Crystal, Symmetry, Theory, V/N [Å^3/atom]
Hf3Ti3CoSeS, #174, r2SCAN, 16.3